Computed values

## initially bare Rh(111), after adsorbing 1.3 I per nm², 0.75 nm² cell
r²SCAN+rVV10 results
remark: from a provisional projection; its electronic state is in doubt; r2SCAN+rVV10's magnetism here may be an artefact
⟨ICOHP⟩ of the I–Rh bonds of an fcc-site I adatom bonded to 3 Rh: -1.89 eV
mean iodine–rhodium bond order from ICOBI for added iodine bound to 3 rhodium atoms in a face-centered cubic hollow site: 0.33